First-principles data

According to r²SCAN+D4, the (01-11) surface of hexagonal Sb2Te (P-3m1) has an E_surf of 0.43 J m⁻².

At the r²SCAN+rVV10 level, As4BeHgSi2 (I-4) shows an atomic volume of 21.1 Å^3/atom.

According to HSE06, the cesium tin telluride CsSnTe2 (C2/m) has a computed band gap of 1.15 eV.

At the r²SCAN level, Pd3Cu21Ag2Au10 (Pmmm) shows an atomic volume of 13.8 Å^3/atom.

According to r²SCAN, intermetallic MnNi3 (I4/mmm) has a formation enthalpy of -0.13 eV per atom.

According to r²SCAN, the scandium hafnium nitride Sc4Hf7N12 (C2/m) has a shear modulus of 170 GPa and a Young's modulus (Y) of 412 GPa.

According to r²SCAN, AlB6GdNaO18Sr4Y (P1) (remark: the magnetic order is undecided) has a highest magnetic moment on any atom of 6.84 μB.

According to r²SCAN, Ir4Ni8O32PdPt3 (Pmm2) has a K0 of 181 GPa.

According to r²SCAN, Th2SnO5 (P-3m1) has an elongation of the Wulff shape of 1, an equilibrium morphology flatness of 5.98, a surface area fraction of the dominant form on the equilibrium crystal shape of 75 %, a mean surface energy of the equilibrium morphology of 0.26 J m⁻² and a nanoparticle formation energy (size 5 nm) of -3.373 eV per atom.

According to r²SCAN, intermetallic Ti3W3Re3Pd (P4/mmm) has a D_calc of 14.71 g/cm3, a decomposition energy ΔEd (compound minus competing phases) of 81 meV atom⁻¹, a cohesive energy (E_coh) of 6.78 eV per atom and a DOS at the Fermi level of 0.38 per eV per atom.

At the r²SCAN level, germanium(IV) oxide (I41/amd) shows a total magnetic moment per atom of 0.00 μ_B/atom.

At the the study of doping limits (r²SCAN, against HSE06's band edges) level, GeO8Sn3 (C2/c) shows a p-type pinning energy relative to the VBM of 1.23 eV and an EC − EF at the n-type doping limit of -2.06 eV.